When SiHCl3* → SiHCl2* + Cl* over Si-terminated CoSi2(111) in the presence of 3.4 acetylacetonate (acac) per nm² (1.49 nm² cell, acac: acetylacetonate) is calculated with harmonic transition-state theory on optB88-vdW//rev-vdW-DF2 (remark: the same calculation in rev-vdW-DF2 missed its lab check on clean surfaces' barriers; the layer rearranges into a lower form than its reference; the layer has a lower arrangement that the search missed; the barrier may be too high, as the path starts above the reactants' lowest state; counts from the reactant's rearranged layer; the top may be too high, as its layer is in a higher form than the reactant's; the barrier may be too low, as DFT didn't follow the whole path), the 200 °C forward rate constant, log10(k/s⁻¹) is -5.8, the 300 °C forward rate constant, log10(k/s⁻¹) is -2.5 and the 400 °C forward rate constant, log10(k/s⁻¹) is -0.2.
We ran r²SCAN+rVV10 on the reaction GeCl4(g) → GeCl3* + Cl* (dissociative adsorption; GeCl3 goes to the Ge atom and Cl to the Sn atom) at the two atoms of one dimer (bare Ge and bare Sn) on H-terminated Ge(001)-(2×1) except at the reaction site (cell cross-section 2.56 nm² parallel to the surface) (remark: this method missed its lab check on barriers; the saddle covers only part of the step) and found that its activation energy with respect to the adsorbed reactant is 0.39 eV and its transition-state energy relative to the separated reactants is -0.08 eV.
We ran LAK on r²SCAN geometries on a Ga atom (neighbours O at 1.84, 1.89 and 1.95 Å; nearest metal In at 2.97 Å; 1.75 Å from the defect) with the most spin in its sphere at an O vacancy with one H 2.0 Å away (charge 0; as H on metal; the missing O was bonded to 1 In, 1 Ga and 1 Zn; the metals nearest to the vacant site are Ga at 1.7 Å, In at 2.3 Å, Zn at 2.6 Å, Zn at 2.9 Å and Ga at 3.4 Å) in amorphous indium gallium zinc oxide with an atomic ratio of In:Ga:Zn = 2:1:1 (remark: not checked against measurements; a learned potential made the glass; the isotropic part lacks core polarization; this form is never the stable one in HSE06) and found that its ⁶⁹Ga isotropic HFC constant is 2665 MHz, its principal value of A(⁶⁹Ga) with the smallest magnitude is 2586 MHz, its ⁶⁹Ga hyperfine tensor eigenvalue of second-largest magnitude is 2587 MHz and its ⁶⁹Ga hyperfine coupling A_zz (largest-magnitude principal value) is 2823 MHz.
When P on N's site next to interstitial Be in wurtzite GaN [P63mc] (charge +2, Cs symmetry, local vibrational mode: the 3rd highest of 6, mostly of atoms other than the defect's Be, in a phonon gap) is calculated with PBEsol at r²SCAN's lattice (remark: its lab check passed, but had no case like this), the vibrational frequency in the harmonic approximation is 487 1/cm.
We ran HSE06 on r²SCAN geometries on an O atom (bonded to 4 In at 2.11 to 2.44 Å) in amorphous indium gallium oxide with an atomic In:Ga ratio of 2:1 (non-defective cell, melt-quench realization 8) (remark: such values missed their lab check; a learned potential made the glass) and found that its ¹⁷O QCC (C_Q) is 2.86 MHz.
We ran ωB97X-D3(BJ) on gaseous ScCl3(NCMe)⁻ (doublet, rearranged, anion of: (acetonitrile)trichloroscandium) and found that its minimum Sc-Cl distance is 2.374 Å and its scandium–nitrogen distance is 2.167 Å.
When an N atom (in C5H12CuNO; bonded to 3 C and Cu) of the adsorbed product of the step O-H* + Cu(dmap)2 → O-Cu(dmap)* + Hdmap (dmap = 1-dimethylamino-2-propoxo) on α-cristobalite SiO2(101) surface with 4.9 single silanol groups per nm² (coverage 0.61 × 10¹⁴ cm⁻²) is calculated with HSE06 ΔSCF on r²SCAN+rVV10 geometries (remark: not checked against measurements; the product may have lower forms), the N 1s binding energy shift relative to N bonded to 3 H in gas-phase NH3 is 0.87 eV.
When a substitutional chromium impurity at the indium site (CrIn) in InP (neutral defect with 3 unpaired electrons) is calculated with DFT (PBEsol) (remark: its small supercell probably lowers the symmetry; rough, as its electronic state depends on the k-points; sensitive to a small gap between the defect's levels), the smallest eigenvalue of the on-site force-constant matrix of Cr is 10.5 eV/Å², the middle eigenvalue of the on-site force-constant matrix of Cr is 10.5 eV/Å² and the largest eigenvalue of the on-site force-constant matrix of Cr is 10.9 eV/Å².
We ran DFT (PBEsol) on diffusion of the pair of substitutional Ru and a vacancy on Ni sites along the Σ3 (112)[1-10] symmetric tilt grain boundary in CsCl-type NiAl (remark: not checked against measurements; may depend on the cell's width) and found that its point-defect segregation energy from bulk NiAl (negative if exothermic) is -0.04 eV.
We ran HSE06 (partly with r²SCAN force constants) + T-matrix and Boltzmann transport on a substitutional copper impurity at the silicon site (CuSi) in 3C-SiC (q = -1, 2S = 2, no scattering by free electrons or holes) (remark: the same calculation in r2SCAN missed its lab check on dopants that give free carriers; the defect's scattering is probably a little low; leaves out scattering by the defect's spin or reorientation; may not be converged in the phonon mesh; rough, as its electronic state depends on the k-points) and found that its lattice thermal conductivity at 300 K for a defect concentration of 1 × 10¹⁷ cm⁻³ is 533 W m⁻¹ K⁻¹, its κ_ph (T = 300 K, n_def = 1 × 10¹⁸ cm⁻³) is 486 W m⁻¹ K⁻¹, its lattice thermal conductivity at 300 K for a defect concentration of 1 × 10¹⁹ cm⁻³ is 341 W m⁻¹ K⁻¹ and its κ_L at 300 K with 1 × 10²⁰ defects/cm³ is 147 W m⁻¹ K⁻¹.
When H2_ads → 2 H_ads on Rh(211) (CH2CHCH2 precoverage = 2.8 nm⁻²) (1.07 nm² of surface per periodic cell) is calculated with harmonic transition-state theory on rev-vdW-DF2 (remark: this method missed its lab check on clean surfaces' barriers; an adsorbed state may be short-lived; it may split as it lands; the barrier may be too high, as the path starts above the reactants' lowest state), the 200 °C forward rate constant, log10(k/s⁻¹) is 10.8, the 300 °C forward rate constant, log10(k/s⁻¹) is 11.3 and the 400 °C forward rate constant, log10(k/s⁻¹) is 11.6.
We ran r²SCAN ΔSCF on a complex of a substitutional zirconium impurity at the aluminum site and a substitutional yttrium impurity at the aluminum site (ZrAl–YAl) in AlN (charge +1, atom: Y with 5 N at 2.15 to 3.04 Å, part of the defect) (remark: such values missed their lab check, which had only other elements) and found that its ΔE_B(Y 3d) relative to Y_Al (q = 0) is 0.57 eV, its initial-state term of ΔE_B(Y 3d) (reference: Y on the Al site, defect charge 0) is 0.60 eV and its final-state screening term in ΔE_B(Y 3d) relative to Y_Al(q = 0) is -0.03 eV.
When the recoil ejection of SiBr from the surface of H/Si(111) (initially one H atop each surface Si) with 0.9 × 10¹⁴ cm⁻² of the H replaced by Br (single trajectory, recoil energy 18.78 eV, whole SiBr group kicked along the outward surface normal, 3 Si–Si bonds to the surface, group's Si atom 2.26 Å below the topmost atom, 1.15 nm² cell, 0 K) is calculated with r²SCAN molecular dynamics, the attractive force drawing SiBr back to the surface after 73.42 fs is 1.53 eV/Å, the attractive force drawing SiBr back to the surface after 87.69 fs is 0.89 eV/Å and the attractive force drawing SiBr back to the surface after 100.46 fs is 0.53 eV/Å.
When the band of the S-H stretch of weakly hydrogen-bonded SH bonded to Ge (one mode per cell) at the reacting site before the step S-H* + SiMe3(NMe2) → S-SiMe3* + HNMe2 on Ge(100)-(2×1) surface made up of H–Ge–Ge–SH dimers with all SH groups on one side of the row (cell covering 1.3 square nanometres) is calculated with rev-vdW-DF2, the vibrational frequency in the harmonic approximation is 2484 1/cm.
When the gas-phase dissociation Mo(CO)5(NMe3)⁺ → Mo(CO)5 + NMe3⁺ is calculated with ωB97M-V//ωB97X-D3(BJ) (remark: not checked against measurements; far from the other functionals), the dissociation energy at 0 K is 1.99 eV.
When a complex of a missing oxygen atom and a substitutional calcium impurity at the gallium site (VO–CaGa) in monoclinic Ga2O3 (charge +2, spin 1/2, on the Ga site with 4 O at a mean 1.84 Å and the O site with 3 Ga at a mean 1.91 Å, about C1 symmetry, nucleus: Ga with 4 O at 1.82 to 1.85 Å, 3.33 Å from the atom with the most spin) is calculated with r²SCAN on HSE06 geometries (remark: the isotropic part lacks core polarization; in a test radical the isotropic part was over 25% off the all-electron value), the isotropic hyperfine parameter a(⁶⁹Ga) is -20.5 MHz and the b(⁶⁹Ga) (axial hf term, A∥ = a + 2b) is 0.60 MHz.